{"formula": "amorphous mixed oxide of indium, gallium and zinc in the atomic proportions 4:1:1", "case": "O atom (bonded to 2 In and 1 Zn; 3.49 Å from the defect) at interstitial H (charge -1; as H on metal; nearest metals In at 1.8 Å, Zn at 2.0 Å, In at 2.6 Å, Ga at 3.0 Å and Ga at 3.2 Å)", "xc": "LAK on r²SCAN geometries", "remark": "such values missed their lab check; a learned potential made the glass; usually not the lowest form at this charge", "C_Q(¹⁷O) [MHz]": 5.12}
{"formula": "an N vacancy with added 2 H near the interface of Si3N4 on the polar faces of GaN", "case": "1.4 Å into the amorphous Si3N4 from interface 2, the N face, (000-1), of GaN against Si3N4", "xc": "r2SCAN", "remark": "one site in one model; one charge is only metastable; the passivant doesn't stay bonded at the defect; the same calculation in HSE06 missed its lab check", "(+3/+2) charge transition level above the VBM of GaN [eV]": 2.71, "(+2/+1) charge transition level above the VBM of GaN [eV]": -0.59}
{"formula": "corundum (aluminium oxide)", "case": "H_O, q = -2, S = 1/2, H displaced into an interstitial-vacancy-like configuration, defect density 1e20 cm⁻³, without electron-phonon scattering", "xc": "HSE06 (partly with r²SCAN force constants) + T-matrix and Boltzmann transport", "remark": "the same calculation in r2SCAN missed its lab check on dopants that give free carriers; the defect's scattering is probably a little low; leaves out scattering by the defect's spin or reorientation", "average inverse phonon lifetime due to defects at 2 THz [ns⁻¹]": 5.0, "average inverse phonon lifetime due to defects at 3 THz [ns⁻¹]": 38, "average inverse phonon lifetime due to defects at 4 THz [ns⁻¹]": 250, "average inverse phonon lifetime due to defects at 6 THz [ns⁻¹]": 210, "average inverse phonon lifetime due to defects at 8 THz [ns⁻¹]": 190, "average inverse phonon lifetime due to defects at 12 THz [ns⁻¹]": 220}
{"formula": "decomposition of SiHCl3* to SiCl3* + H* on Co/Si-terminated CoSi(100) preloaded with 1.9 (Cp)/nm²", "case": "A = 1.56 nm²", "xc": "rev-vdW-DF2", "breaking Si-H bond distance at the TS [Å]": 1.66, "magnitude of the imaginary vibrational wavenumber at the saddle point, slab kept rigid [cm-1]": 317, "transition-state net Bader charge of the adsorbate [e]": -0.36, "zero-point energy contribution to the forward activation barrier [eV]": -0.11}
{"formula": "C11b WSi2 with Al substituted on W sites at the (114)[1-10] symmetric tilt grain boundary", "case": "one impurity atom per 0.82 nm²", "xc": "r2SCAN", "remark": "not checked against measurements", "minimum segregation energy over all sites, relative to a substitutional site in bulk WSi2 (negative if bound) [eV]": -1.78}
{"formula": "(Al, Mo) co-doped rutile TiO2 with 2 Al and 1 Mo on Ti sites in 16 formula units", "case": "most stable of the configurations tested, unstressed, monoclinic Cm, axes as in ideal rutile with a ≤ b", "xc": "PBEsol on r²SCAN+rVV10 geometries", "remark": "this method missed its lab check", "aa component of the electronic dielectric tensor": 6.80, "high-frequency dielectric constant along b": 6.80, "high-frequency relative permittivity parallel to the c axis": 8.04}
{"formula": "amorphous In-Zn-O with In:Zn = 1:3", "case": "O atom (bonded to 1 In and 2 Zn at 1.91 to 2.05 Å), pristine structure from quench run 6", "xc": "r2SCAN", "remark": "such values missed their lab check; a learned potential made the glass", "C_Q(¹⁷O) [MHz]": 4.07, "η (EFG)": 0.72}
{"formula": "amorphous InGaZnO4 slab bearing 6.9 OH per square nanometer of surface", "case": "band of the bend of OH bonded to Ga (one mode per cell) at the reacting site after the step O-Si(SiCl3)Cl2* + H2O → O-Si(SiCl3)Cl(OH)* + HCl (earlier: Si2Cl6 binds at O-H and loses Cl as HCl; SiCl3 = trichlorosilyl), simulation cell of 1.2 nm²", "xc": "rev-vdW-DF2", "remark": "not checked against measurements; one small patch, and a learned potential made the glass; the product may have lower forms", "integrated IR absorption intensity per cell, polarised along the surface normal [km/mol]": 2.3}
{"formula": "monoclinic hafnium dioxide", "case": "Ta_Hf–Zr_Hf pair, charge 0, spin 1/2, about C1 symmetry, nucleus: Zr with 7 O at 2.04 to 2.28 Å, part of the defect, 3.4 Å from the atom with the most spin", "xc": "DD-PBE0 on HSE06 geometries", "remark": "hardly checked against measurements for such a metal; the isotropic part lacks core polarization", "⁹¹Zr anisotropic hyperfine coupling constant b (A∥ = a + 2b) [MHz]": 0.56}
{"formula": "Nb on Se's site in free-standing monolayer 2H-MoSe2", "xc": "HSE06", "remark": "such sites, shapes and spins missed their lab check", "total spin moment, charge state -1 [Bohr magnetons]": 0.0, "separation between the Nb atom and its closest neighbour, Mo, for q = -1 [Å]": 2.46, "Bader partial charge on the Nb atom, cell charge -1 [e]": 0.96}
{"formula": "Si–Si bond cleavage by aqueous NH2O⁻ at the (100)-like Si(OH)2-Si edge site of the H-terminated Si10 cage cluster", "case": "microsolvated by 3 extra waters, 1 mol/L etchant, associative route", "xc": "ωB97M-V/SMD//B3LYP-D4", "remark": "this method missed its lab check; in ωB97M-V/SMD it lies below a neighboring minimum, so is no barrier from that side", "Gibbs free energy of TS2 (Si–Si bond cleavage) relative to the separated reactants at 25 °C [kJ/mol]": -19.7}
{"formula": "bare Ru(0001) slab", "case": "C atom (bonded to 3 H and C, and to Ru of the surface) of intact adsorbed Ru(acac)3, 0.63 nm⁻² coverage", "xc": "r²SCAN on r²SCAN+rVV10 geometries", "remark": "partly dissociated, with a bond stretched by over 18%", "ground-state Bader charge of C [e]": -0.08, "Q_Bader of C (final state, incl. core-hole charge) [e]": -1.13, "adsorbate's uptake of Bader electrons in response to core ionisation (overstates the charge transfer)": 0.69}
{"formula": "5-coordinated surface site of GaF3 (01-12)", "case": "reaction Ga* + F* + Htfac(g) → Ga(tfac)* + HF(g) (tfac = trifluoroacetylacetonate) at a top Ga atom (originally bonded to 5 F), cell area 2.01 nm²", "xc": "r²SCAN+rVV10", "remark": "not checked against measurements", "reaction energy of the ligand's uptake [eV]": -1.23}
{"formula": "CoAl", "sg": "Pm-3m", "case": "free-standing 1.74 nm diameter [110] nanowire, 84 atoms per repeat, as Al42Co42", "xc": "PBEsol", "remark": "this method missed its lab check on elements' work functions", "workfunction ϕ [eV]": 4.37}
{"formula": "GeO2 in the amorphous state", "case": "reaction Ge-O + HBr → Ge-Br + H-O of one molecule with one Ge-O bond, in the product, at one 1.74 Å Ge–O bond picked for a low product, with the attacked Ge bonded to 4 O, and the leaving O to 2 Ge at 136° to the bond", "xc": "r²SCAN+rVV10", "remark": "a learned potential made the glass; the attacked bond doesn't fully break", "Bader charge on Ge at the site of attack [e]": 2.32, "leaving O Bader charge [e]": -1.29, "Bader charge of the bromine from the molecule [e]": -0.42, "q_Bader(transferred H) [e]": 0.68}
{"formula": "O diffusion along the coincidence-site-lattice interface between Ru(0001) and N-terminated TiN(111)", "case": "16:13 heterointerface supercell, azimuthal angle 13.9°, misfit strain of 0.3% and 0.3% accommodated in TiN", "xc": "RPBE", "remark": "the same calculation in r2SCAN missed its lab check; an idealized interface; some host atoms leave their sites in the lowest form", "relative stability of the O interstitial (energy above the lowest-energy O state there) [eV]": 0.80}
{"formula": "ZrN (zirconium mononitride)", "sg": "Fm-3m, #225", "case": "mode I cleavage on (111), fracture surfaces ending in N and Zr layers respectively, originally 1.32 Å apart", "xc": "r2SCAN", "remark": "r2SCAN probably overstates the clean faces' magnetism", "rigid-body separation energy E_sep at a crack opening of 1.05 Å [J/m²]": 4.474, "rigid-body separation energy E_sep at a crack opening of 1.4 Å [J/m²]": 6.068, "rigid-body separation energy E_sep at a crack opening of 1.9 Å [J/m²]": 7.632, "rigid-body separation energy E_sep at a crack opening of 2.6 Å [J/m²]": 8.554, "rigid-body separation energy E_sep at a crack opening of 3.6 Å [J/m²]": 9.018, "decohesion energy for complete rigid separation [J/m²]": 9.428}
{"formula": "diamond cubic Si", "sg": "Fd-3m", "case": "In on Si's site next to Pt on Si's site, charge 0, spin 1/2, about Cs symmetry, nucleus: Pt with 3 Si at 2.32 to 2.34 Å and 1 In at 2.63 Å, part of the defect, 2.34 Å from the atom with the most spin", "xc": "r²SCAN on HSE06 geometries", "remark": "transition-metal guests' couplings missed their lab check; the orbital term is left out, and may be large; in a test radical the isotropic part was over 25% off the all-electron value", "anisotropic ¹⁹⁵Pt hyperfine coupling constant b (A∥ = a + 2b) [MHz]": 242}
{"formula": "CH2CH2I adsorbed on Mo(110) precovered with 2.3 (Cp) per nm²", "case": "1.75 nm² cell", "xc": "r²SCAN+rVV10//rev-vdW-DF2", "remark": "the same calculation in rev-vdW-DF2 missed its lab check on clean surfaces; an adsorbed state may be short-lived", "formation energy (gas-phase references: CH4, HI, H2) [eV]": 0.78}
{"formula": "amorphous Ga-Zn-O with Ga:Zn = 1:2", "case": "O atom (bonded to 4 Zn; 3.68 Å from the defect) at an O vacancy (charge +2; the missing O was bonded to 1 Ga and 3 Zn; nearest metals Ga at 1.8 Å, Zn at 2.2 Å, Zn at 2.3 Å, Zn at 2.3 Å and Zn at 3.1 Å)", "xc": "r2SCAN", "remark": "not checked against measurements; a learned potential made the glass; without the cell's charged background, about 0.2 eV higher per unit of positive charge; with the core hole its sign may differ", "O 1s BE shift (initial state only) vs. mean O BE of the defect-free film [eV]": -0.28, "O 1s binding energy shift in the initial-state approximation, relative to the same atom without the defect [eV]": 0.06}
{"formula": "reaction AlH(CH3)2* → AlH(CH3)* + CH3* on Al/Cu-terminated θ-CuAl2(101)", "xc": "optB88-vdW//rev-vdW-DF2", "remark": "the same calculation in rev-vdW-DF2 missed its lab check; it probably has a faster way to split", "activation barrier relative to the adsorbed reactant [eV]": 0.30, "transition-state energy relative to the gas-phase reactant [eV]": -1.09}
{"formula": "solid Y(bipy)(C6H9O2)3 (C6H9O2 has SMILES CCC(=O)C=C(C)[O-])", "case": "molecular crystal, space group P21/c, Z = 4 in the primitive cell, hypothetical structure based on the Er analogue", "xc": "rev-vdW-DF2", "mean Y–O bond distance [Å]": 2.325, "mean Y–N bond distance [Å]": 2.568, "nearest O–H distance between neighboring molecules [Å]": 2.27, "nearest C–H distance between neighboring molecules [Å]": 2.61, "minimum intermolecular H–H distance [Å]": 2.10}
{"formula": "amorphous In-Ga-O with In:Ga = 3:1", "case": "O atom (bonded to 2 In and 2 Ga; 3.68 Å from the defect) at an O vacancy holding two H (charge +2; as one H on metal and a hydroxyl; the missing O was bonded to 2 In and 2 Ga; nearest metals Ga at 1.8 Å, In at 2.4 Å, Ga at 2.4 Å, In at 2.4 Å and Ga at 3.4 Å)", "xc": "HSE06 on r²SCAN geometries", "remark": "such values missed their lab check; a learned potential made the glass", "C_Q(¹⁷O) [MHz]": 3.48}
{"formula": "an N vacancy near the interface of pseudomorphic Al0.5Ga0.5N on GaN(0001)", "case": "1.6 Å into the GaN from interface 1, the Ga face, (0001), of GaN against Al0.5Ga0.5N, at a site bonded to 4 Ga", "xc": "HSE06", "remark": "one site in one model", "total spin magnetisation in charge state +1 [Bohr magnetons]": 0.00, "shortest Ga–Ga internuclear distance across the vacancy with defect charge q = +1 [Å]": 3.19}